With r²SCAN, we obtain for Cu3Zn2Ga (space group P4/mmm) a net magnetization of 0.00 Bohr magnetons per atom.
With r²SCAN+rVV10, we obtain for CuGeAsTe (space group P21/c) a net magnetization of 0.00 Bohr magnetons per atom.
Calculations on Zr6NbN8 (space group Cm) with r²SCAN yield a net magnetization of 0.00 Bohr magnetons per atom.
With r²SCAN+rVV10, we obtain for BaCdGeS4 (space group No. 40) a net magnetization of 0.00 Bohr magnetons per atom.
Calculations on LaYSb2Se6 (space group No. 31) with r²SCAN yield a net magnetization of 0.00 Bohr magnetons per atom.
With r²SCAN, we obtain for ScIn3Ga6O12N2 (space group No. 156) a net magnetization of 0.00 Bohr magnetons per atom.
Calculations on HgAs2 (space group No. 194) with optB86b-vdW yield a net magnetization of 0.00 Bohr magnetons per atom.
With r²SCAN+rVV10, we obtain for Rb2Tl2HgMn5Te8 (space group No. 49) a net magnetization of 0.00 Bohr magnetons per atom.
With r²SCAN+rVV10, we obtain for NaLiPbSnBi6 (space group No. 11) a net magnetization of 0.00 Bohr magnetons per atom.
Calculations on SrIr2CdBi2 (space group No. 115) with r²SCAN yield a net magnetization of 0.00 Bohr magnetons per atom.
Calculations on Cs2PbSi (space group I41/a) with r²SCAN yield a net magnetization of 0.00 Bohr magnetons per atom.
With HSE06, we obtain for AgAlP2Se3S3 (space group No. 147) a net magnetization of 0.00 Bohr magnetons per atom.
Calculations on ScSbTe3 (space group R3m) with r²SCAN yield a net magnetization of 0.00 Bohr magnetons per atom.
With vdW-DF-cx, we obtain for Pb5BiTe6 (space group No. 164) a net magnetization of 0.00 Bohr magnetons per atom.
With r²SCAN, we obtain for ZnAl4 (space group No. 87) a net magnetization of 0.00 Bohr magnetons per atom.
Calculations on Li3MgGeP3 (space group No. 8) with r²SCAN yield a net magnetization of 0.00 Bohr magnetons per atom.
Calculations on Rb3O (space group No. 193) with r²SCAN+rVV10 yield a net magnetization of 0.00 Bohr magnetons per atom.
With LDA, we obtain for Ti2V2W2Zn (space group I4/mmm) a net magnetization of 0.00 Bohr magnetons per atom.
Calculations on Li3Cu12Si4 (space group No. 220) with r²SCAN yield a net magnetization of 0.00 Bohr magnetons per atom.
With vdW-DF3-opt2, we obtain for RuB2 (space group R-3m) a net magnetization of 0.00 Bohr magnetons per atom.
Calculations on Ir2Pt6BeSi3 (space group No. 160) with r²SCAN yield a net magnetization of 0.00 Bohr magnetons per atom.
Calculations on Zn2CoGa3O8 (space group No. 166) with r²SCAN yield a net magnetization of 0.00 Bohr magnetons per atom.
With r²SCAN, we obtain for Cu3AsS3 (space group No. 198) a net magnetization of 0.00 Bohr magnetons per atom.
With HSEsol, we obtain for zinc-blende GeC a net magnetization of 0.00 Bohr magnetons per atom.